Simulation summary

[RPBE] B20 MnGe (001) surface, film thickness 9.2 Å: DOS within ~0.2 eV of E_F = 0.637 states/eV per atom, DOS spin polarization near E_F = -5.25 %, maximum local spin moment = 2.804 μB
[DFT (r2SCAN)] CrSi (space group P213), (001) surface, 6.8 Å film (remark: doubtful): DOS within ~0.2 eV of E_F = 0.810 states/eV per atom
[DFT (PBE)] PtPdGe2 (010) surface (space group No. 26), film thickness 6.3 Å: DOS within ~0.2 eV of E_F = 0.519 states/eV per atom
[DFT (PBE)] hexagonal close-packed Ru (11-20) surface, film thickness 8.2 Å: DOS within ~0.2 eV of E_F = 1.511 states/eV per atom
[DFT (PBEsol)] CoPtAgAl (space group F-43m), (110) surface, 4.3 Å film (remark: doubtful): DOS within ~0.2 eV of E_F = 1.315 states/eV per atom, maximum local spin moment = 1.419 μB
[DFT (PBEsol)] LiRuGa2 (110) surface (space group No. 225), film thickness 4.3 Å: DOS within ~0.2 eV of E_F = 0.584 states/eV per atom
[DFT (PBEsol)] Fe2O3 (10-11) surface (space group No. 167), film thickness 7.8 Å: DOS within ~0.2 eV of E_F = 0.653 states/eV per atom, DOS spin polarization near E_F = -54.03 %, maximum local spin moment = 2.589 μB
[DFT-LDA] PdNi2 (101) surface (space group No. 139), film thickness 7.7 Å: DOS within ~0.2 eV of E_F = 1.912 states/eV per atom, DOS spin polarization near E_F = -79.67 %, maximum local spin moment = 0.833 μB